DFT results

With r2SCAN+rVV10, we obtain for a surface Si atom (bonded to 3 O, and to O of the adsorbate; 1.3 Å below the adsorbate-free surface's top heavy atom) beside reacted SiPh(OMe)3 (split into C8H11O2Si (on O) and CH3O (on Si)) on dehydrated amorphous SiO2 with strained, exposed Si sites and 1.4 free OH/nm² (adsorbed at an areal density of 0.69/nm²) (remark: one small patch, and a learned potential made the glass; the surface is metastable, as it has a lower form; other products may be lower) a shortest Si-O bond distance of 1.63 Å, a longest Si–O bond length of 1.64 Å and a Si–O bond length to the adsorbate of 1.61 Å.